Computed values

r²SCAN run on a-InGaZnO4 obtained at a quenching rate of 270 K ps⁻¹, O atom (bonded to 2 In and 1 Zn; 3.68 Å from the defect) at interstitial H (charge +1; as a hydroxyl; nearest metals Ga at 2.4 Å, In at 2.6 Å, In at 2.8 Å, Zn at 2.9 Å and Ga at 3.1 Å) (remark: not checked against measurements; a learned potential made the glass; without the cell's charged background, about 0.2 eV higher per unit of positive charge; with the core hole its sign may differ) finished: initial-state O 1s binding-energy shift (relative to its element's mean in the defect-free film) = -0.21 eV, initial-state O 1s binding-energy shift (relative to the same atom without the defect) = 0.32 eV